Simulation summary

Formula	Symmetry	Method	Remark	Mixing energy relative to Sc3Te2S2 and In3Te2S2 in the C2/m structure [meV per atom]
Sc2InTe2S2	C2/m	PBEsol	doubtful: the cell and its end members may not have kept one structure	29.34